Computed values

## Nb<sub>3</sub>V<sub>3</sub>Pt<sub>2</sub> (space group R32, #155), (10-10)-oriented surface, 10.1 Å thick layer
DFT-r2SCAN results
work function: 4.10 eV

## WMoGe<sub>4</sub> (space group Cmmm, #65), (010)-oriented surface, 16.4 Å thick layer
DFT (LDA) results
work function: 4.63 eV

## BaAg<sub>2</sub> (space group P6/mmm, #191), (11-20)-oriented surface, 9.6 Å thick layer
DFT-HSE06 results
work function: 2.80 eV

## AgBi<sub>2</sub>F<sub>8</sub> (space group C2/m, #12), (110)-oriented surface, 3.5 Å thick layer
DFT-HSE06 results
work function: 7.01 eV

## LaMn<sub>2</sub>GeSi (space group I4mm, #107), (100)-oriented surface, 6.0 Å thick layer
DFT-PBEsol results
work function: 3.72 eV

## Sc<sub>6</sub>S<sub>5</sub> (space group C2/m, #12), (110)-oriented surface, 5.2 Å thick layer
DFT-PBEsol results
work function: 2.89 eV

## Pt<sub>2</sub>SnBi (space group P-6m2, #187), (11-20)-oriented surface, 4.2 Å thick layer
DFT-HSE06 results
remark: doubtful
work function: 4.16 eV

## Sc<sub>4</sub>Au<sub>3</sub>In (space group R-3m, #166), (11-20)-oriented surface, 12.0 Å thick layer
DFT-HSE06 results
work function: 3.81 eV

## YNbAsO (space group P4/nmm, #129), (100)-oriented surface, 5.9 Å thick layer
DFT-PBEsol results
work function: 3.63 eV

## RuZn<sub>3</sub> (space group I4/mmm, #139), (100)-oriented surface, 7.4 Å thick layer
DFT (LDA) results
work function: 4.08 eV

## FePtCu<sub>2</sub> (space group P4mm, #99), (110)-oriented surface, 5.7 Å thick layer
DFT-PBEsol results
work function: 5.05 eV

## ReCr<sub>2</sub>O<sub>6</sub> (space group P4<sub>2</sub>/mnm, #136), (100)-oriented surface, 9.0 Å thick layer
DFT-r2SCAN results
work function: 5.76 eV

## Sr<sub>4</sub>SnP (space group P4/mmm, #123), (101)-oriented surface, 4.4 Å thick layer
r2SCAN+D3(BJ)-ATM+SOC results
work function: 2.19 eV

## TaCu<sub>2</sub> (space group P6/mmm, #191), (11-20)-oriented surface, 4.2 Å thick layer
vdW-DF3-opt1 results
work function: 4.92 eV

## Fe<sub>5</sub>Pt<sub>2</sub>PdNi<sub>2</sub> (space group Pmmm, #47), (110)-oriented surface, 6.4 Å thick layer
HSE12s results
work function: 4.63 eV

## copper peroxide (CuO<sub>2</sub>) (space group R-3m, #166), two-dimensional structure, 2-layer-thick film
r2SCAN+D4 results
work function: 7.86 eV

## Ti<sub>2</sub>AlC (space group R3m, #160), (11-20)-oriented surface, 7.6 Å thick layer
DFT (LDA) results
work function: 3.23 eV

## MgRuNiAl (space group F-43m, #216), (110)-oriented surface, 4.2 Å thick layer
optB86b-vdW results
work function: 4.09 eV

## GaSn<sub>2</sub>Sb (space group I-42d, #122), (110)-oriented surface, 6.7 Å thick layer
DFT-HSE06 results
remark: doubtful
work function: 4.53 eV

## Pd6CuZn2 (space group Fmmm), (100) surface, 4.0 Å film
vdW-DF-cx results
work function: 4.95 eV

## Hf<sub>3</sub>SnSe<sub>6</sub>Te<sub>2</sub>, As on the Te site (AsTe) (next to 3 Hf) in a sheet, substitution level 1/6
r2SCAN+rVV10 results
remark: doubtful
work function: 5.82 eV

## Mg<sub>5</sub>Sc<sub>4</sub> (space group I4/mmm, #139), (110)-oriented surface, 13.3 Å thick layer
DFT-HSE06 results
work function: 3.25 eV

## Nb<sub>4</sub>VC<sub>5</sub>, thin film exposing the (110) face, roughly 9 Å in thickness, corresponding to a {321} face of the cubic parent
DFT-HSE06 results
work function: 3.47 eV

## TiV2 (space group I4/mmm), (110) surface, 4.3 Å film
DFT-r2SCAN results
work function: 4.46 eV

## PdAgSn2, (11-20) film, about 10 Å thick, with Sb for the outermost Sn
DFT-HSE06 results
work function: 4.71 eV

## NdRhSi<sub>3</sub> (space group I4mm, #107), (100)-oriented surface, 4.2 Å thick layer
mBEEF results
work function: 4.13 eV

## Sr<sub>2</sub>In<sub>3</sub>Bi<sub>2</sub> (space group C2/m, #12), (110)-oriented surface, 14.2 Å thick layer
optB88-vdW results
work function: 3.00 eV

## TiTaSb (space group I4/mmm), (100) surface, 8.0 Å film
DFT-HSE06 results
work function: 4.21 eV

## MgPd<sub>6</sub>Ag<sub>5</sub> (space group Cmmm, #65), (010)-oriented surface, 18.0 Å thick layer
DFT-r2SCAN results
work function: 4.72 eV

## LaYRuPd (space group F-43m), (110) surface, 9.9 Å film
DFT-r2SCAN results
work function: 3.22 eV

## Sc<sub>2</sub>RuNi (space group P4/mmm, #123), (110)-oriented surface, 9.0 Å thick layer
DFT (LDA) results
work function: 3.71 eV

## potassium hexafluoroplatinate(V) (KPtF<sub>6</sub>), thin film exposing the (11-20) face, ≈7 Å thick, F → Cl substitution at the outermost F sites
DFT-PBEsol results
work function: 6.92 eV